Within r2SCAN on r2SCAN+rVV10 geometries, a C atom (in C3H9Si; bonded to 3 H and Si; one of 3 alike) of the adsorbed product of the step O-H* + SiMe3Cl → O-SiMe3* + HCl on α-cristobalite SiO2(101) surface with 4.9 single silanol groups per nm² (adsorbed at a surface density of 0.61 × 10¹⁴ per cm²) (remark: the product may have lower forms) is found to have a net Bader charge of the carbon atom in the ground state of -0.81 e, a Bader charge on C in the core-hole state, including the charge of the hole of -1.39 e, a number of electrons gained by the adsorbate on core-hole formation from Bader analysis, which overestimates the charge transfer of 0.06 and a range of initial-state C 1s core-level shifts among like atoms (max − min) of 0.12 eV. Within rev-vdW-DF2, the Langmuir–Hinshelwood step EtCp_ad + O_ad → cyclo[C(CHCH3)CHCHCHCH]_ad + OH_ad on Ru(10-11) (remark: this method missed its lab check) is found to have a transition-state energy relative to the separately adsorbed reactants of 1.20 eV. Within r2SCAN on r2SCAN+rVV10 geometries, a surface Zn atom (bonded to 3 O, and to I of the adsorbate; 0.9 Å below the adsorbate-free surface's top heavy atom; one of 3 alike) beside reacted SiH2I2 (split into H2ISi (on O) and I (on Zn)) on bare amorphous InGaZnO4 (coverage 0.86 per nm²) (remark: one small patch, and a learned potential made the glass; other products may be lower) is found to have a net Bader charge of the zinc atom in the ground state of 1.24 e, a Bader charge on Zn in the core-hole state, including the charge of the hole of 1.79 e and a range of initial-state Zn 2p3/2 core-level shifts among like atoms (max − min) of 0.06 eV. The etch step (*Si)2(*SiH)SiH + H(g) → (*Si)2SiH2 + *SiH• (H• breaking the Si-Si dimer bond) on H-terminated Si(100)-(2×1), one H per dimer atom (A = 1.18 nm² per surface cell) was studied in ωB97M-V//r2SCAN+rVV10 with a CCSD(T) cluster correction (remark: not checked against measurements), where its reaction energy with the separated reactants as the zero of energy equals -1.24 eV. The reaction HfCl4 → HfCl3* + Cl* at a full inhibitor layer of aniline (bound by aniline + OH* → C6H6N* + H2O; 4.2 per nm²) on amorphous HfO2 surface bearing 6.7 OH groups per nm² (1.19 nm² periodic slab, gas held at 10 Pa) was studied in transition-state theory on rev-vdW-DF2//r2SCAN+rVV10 (remark: not checked against measurements; an unconfirmed saddle; one patch of a glass that a learned potential made; other bonds change too; the product can fall back, so it assumes a further step that takes 1 s; with estimated vibrations), where its log₁₀ of the net reaction rate per surface site (s⁻¹) at 150 °C, side reactions ignored equals -28.6, its log₁₀ of the net reaction rate per surface site (s⁻¹) at 250 °C, side reactions ignored equals -25.8 and its log₁₀ of the net reaction rate per surface site (s⁻¹) at 350 °C, side reactions ignored equals -23.8.